Simulation summary

compound, space group, functional, formation energy [eV/atom]
Zn3In2Te6, P3m1, PBE+D3(BJ), -0.27